Calculated properties

| Formula | Space group | Theory | Volume per atom [Å^3/atom] |
|---|---|---|---|
| LiInSnF6 | R3, rhombohedral | DFT-r2SCAN | 15.0 |
| TlCuCdS2 | I-4m2, tetragonal | DFT-r2SCAN | 22.4 |
| B8Se12S3I6 | P-6c2, hexagonal | r2SCAN+rVV10 | 29.7 |
| AlOI | Pmmn | rev-vdW-DF2 | 19.3 |
| NiMo2O6 | P21212, orthorhombic | DFT-HSE06 | 10.7 |
| Cd2CoO4 | Imma, orthorhombic | r2SCAN+U | 12.3 |
| LuFe3Co2 | P6/mmm | DFT-r2SCAN | 14.1 |
| Mg2In2Te5 | C2, monoclinic | DFT-PBE | 36.7 |